{"compound": "zinc(II) oxide", "system": "substitutional phosphorus impurity at the oxygen site (P_O), charge-state-specific ground-state geometry", "method": "DD-r²SCAN", "remark": "not checked against measurements", "relaxation volume in charge state 0 [Å³]": 13.5, "slope of the defect formation energy versus biaxial strain in the (001) plane (tensile positive) for charge state 0 [meV/%]": -148, "strain derivative of the defect formation energy for uniaxial stress along [100] (tensile strain positive), charge state 0, minimum over defect orientations [meV/%]": -53, "highest slope of formation energy vs. tensile strain among defect orientations, uniaxial stress along [100], charge 0 [meV/%]": -34}
{"compound": "ruthenium monosilicide", "space_group": "Pm-3m", "system": "V_Ru–F complex, F coordinated by 3 Si and 1 Ru", "method": "r2SCAN", "remark": "rough, from a coarse k-mesh", "defect relaxation volume [Å³]": 2.0}
{"compound": "diamond cubic Si", "space_group": "Fd-3m", "system": "Sn on Si's site next to a vacancy of Si, in its lowest form at each charge", "method": "r2SCAN", "remark": "the spin is unsure", "relaxation volume in charge state 0 [Å³]": -10.2, "slope of the defect formation energy versus biaxial strain in the (001) plane (tensile positive) for charge state 0 [meV/%]": 78, "strain derivative of the defect formation energy for uniaxial stress along [110] (tensile strain positive), charge state 0, minimum over defect orientations [meV/%]": -26, "highest slope of formation energy vs. tensile strain among defect orientations, uniaxial stress along [110], charge 0 [meV/%]": 99}
{"compound": "indium gallium zinc oxide", "space_group": "P2/m", "system": "oxygen self-interstitial (O_i), ordered cation sublattice, most stable configuration taken separately for each charge state", "method": "DD-r²SCAN", "remark": "not checked against measurements", "relaxation volume in charge state 0 [Å³]": 10.0, "slope of the defect formation energy versus biaxial strain in the (001) plane (tensile positive) for charge state 0 [meV/%]": -31, "slope of defect formation energy vs. axial tensile strain, uniaxial stress in the [100] direction, q = 0 [meV/%]": -38}
{"compound": "β-Si3N4", "space_group": "P63/m", "system": "C on N's site next to a vacancy of N, in its lowest form at each charge", "method": "r2SCAN", "remark": "not checked against measurements", "relaxation volume in charge state 0 [Å³]": 0.8, "slope of the defect formation energy versus biaxial strain in the (001) plane (tensile positive) for charge state 0 [meV/%]": 2, "strain derivative of the defect formation energy for uniaxial stress along [100] (tensile strain positive), charge state 0, minimum over defect orientations [meV/%]": -2, "highest slope of formation energy vs. tensile strain among defect orientations, uniaxial stress along [100], charge 0 [meV/%]": 5}
{"compound": "zinc-blende SiGe", "system": "substitutional phosphorus impurity at the germanium site next to the oxygen interstitial (P_Ge–O_i), alloy with ordered site occupancies, energetically preferred defect structure taken separately for each charge", "method": "HSE06", "remark": "not checked against measurements", "relaxation volume in charge state -1 with the Fermi level at the valence band maximum [Å³]": -0.8, "V_rel (q = -1, EF = CBM) [Å³]": 2.0, "lowest (most negative or least positive) strain derivative of the formation energy among defect orientations, (001) biaxial tension, charge state -1, Fermi level at the valence band maximum [meV/%]": -14, "largest (most positive) strain derivative of the formation energy among defect orientations, (001) biaxial tension, charge state -1, Fermi level at the valence band maximum [meV/%]": 44, "strain derivative of the defect formation energy for uniaxial stress along [110] (tensile strain positive), charge state -1, EF at the VBM, minimum over defect orientations [meV/%]": -7, "max. dE_f/dε over orientations (uniaxial stress ∥ [110], tensile ε > 0, q = -1, EF = E_VBM) [meV/%]": 37}
{"compound": "wolfram", "system": "titanium on a lattice site (Ti_W)", "method": "PBEsol", "remark": "this method missed its lab check", "defect relaxation volume [Å³]": -0.7, "slope of the defect formation energy versus biaxial strain in the (110) plane (tensile positive) [meV/%]": 16, "strain derivative of the defect formation energy under uniaxial tension along [100] [meV/%]": 6}
{"compound": "4H-carborundum", "space_group": "P6_3mc", "system": "substitutional phosphorus impurity at the silicon site (P_Si), charge-state-specific ground-state geometry", "method": "HSE06", "remark": "not checked against measurements", "relaxation volume in charge state +1 with the Fermi level at the valence band maximum [Å³]": -2.6, "V_rel (q = +1, EF = CBM) [Å³]": -2.3, "formation energy shift per percent of tensile biaxial (001) strain, q = +1, at EF = EV [meV/%]": 35, "∂E_form/∂ε for [100] uniaxial loading with free lateral relaxation, tensile strain positive, charge +1, Fermi energy at the VBM [meV/%]": 14}
{"compound": "θ-Al2O3", "space_group": "C2/m", "system": "interstitial F, in the lowest form on its migration path", "method": "r2SCAN", "remark": "not checked against measurements", "relaxation volume in charge state -1 with the Fermi level at the valence band maximum [Å³]": 9.9, "V_rel (q = -1, EF = CBM) [Å³]": 2.7}
{"compound": "B2 NiAl", "space_group": "Pm-3m", "system": "Zn on Al's site", "method": "r2SCAN", "remark": "not checked against measurements", "defect relaxation volume [Å³]": -0.3, "slope of the defect formation energy versus biaxial strain in the (001) plane (tensile positive) [meV/%]": 3, "strain derivative of the defect formation energy under uniaxial tension along [100] [meV/%]": 1}
{"compound": "monoclinic zirconium oxide", "system": "substitutional chlorine impurity at the oxygen site next to the hydrogen interstitial (Cl_O–H_i), charge-state-specific ground-state geometry", "method": "r2SCAN", "remark": "not checked against measurements", "relaxation volume in charge state +2 with the Fermi level at the valence band maximum [Å³]": 2.2, "V_rel (q = +2, EF = CBM) [Å³]": 2.5, "formation energy shift per percent of tensile biaxial (001) strain, q = +2, at EF = EV [meV/%]": -226, "∂E_form/∂ε for [100] uniaxial loading with free lateral relaxation, tensile strain positive, charge +2, Fermi energy at the VBM [meV/%]": 54}
{"compound": "niobium trialuminide", "space_group": "I4/mmm", "system": "V_Nb–F complex, F adjacent to 2 Al", "method": "r2SCAN", "remark": "rough, from a coarse k-mesh", "defect relaxation volume [Å³]": 2.3}
{"compound": "A-type lanthanum(III) oxide", "system": "substitutional strontium impurity at the lanthanum site (Sr_La), charge-state-specific ground-state geometry", "method": "DD-r²SCAN", "remark": "not checked against measurements", "relaxation volume in charge state -1 with the Fermi level at the valence band maximum [Å³]": 1.7, "V_rel (q = -1, EF = CBM) [Å³]": 1.2, "formation energy shift per percent of tensile biaxial (001) strain, q = -1, at EF = EV [meV/%]": -48, "∂E_form/∂ε for [100] uniaxial loading with free lateral relaxation, tensile strain positive, charge -1, Fermi energy at the VBM [meV/%]": -9}
{"compound": "α-quartz silicon dioxide", "system": "substitutional rhenium impurity at the silicon site (Re_Si), charge-state-specific ground-state geometry", "method": "r2SCAN", "remark": "not checked against measurements", "relaxation volume in charge state +2 with the Fermi level at the valence band maximum [Å³]": 0.0, "V_rel (q = +2, EF = CBM) [Å³]": 29.8}
{"compound": "zinc-blende AlAs", "space_group": "F-43m", "system": "interstitial O, in the lowest form on its migration path", "method": "r2SCAN", "remark": "a rival form or path lies close; not checked against measurements", "relaxation volume in charge state 0 [Å³]": 12.9}
{"compound": "anatase titania", "system": "substitutional vanadium impurity at the titanium site, charge-state-specific ground-state geometry", "method": "r2SCAN", "remark": "not checked against measurements", "relaxation volume in charge state +1 with the Fermi level at the valence band maximum [Å³]": -1.7, "V_rel (q = +1, EF = CBM) [Å³]": -2.3, "formation energy shift per percent of tensile biaxial (001) strain, q = +1, at EF = EV [meV/%]": 51, "∂E_form/∂ε for [100] uniaxial loading with free lateral relaxation, tensile strain positive, charge +1, Fermi energy at the VBM [meV/%]": 21}